Computed values

Formula & Symmetry & Functional & Conduction-band effective mass [m_0] \\
\hline
Li2CaI4 & C2/m & LAK & 0.80 \\